DFT results

DFT (PBEsol) run on ZrHfNaTe3 (R3m, no. 160) finished: D_calc = 7.40 g/cm³, density of states at the Fermi energy = 0.49 per eV per atom
a calculation of effective masses (r2SCAN on HSE06+D3's structure, without spin-orbit coupling) run on InGeTe3 (R-3) finished: avg. mh* = 0.48 m_0, electron density-of-states effective mass = 0.34 m_0, minimum directional electron effective mass = 0.27 m_0, largest principal value of the conduction-band effective mass tensor = 0.39 m_0, vertical energy gap from the conduction band edge to the next band up = 1.27 eV, hole density-of-states effective mass = 1.99 m_0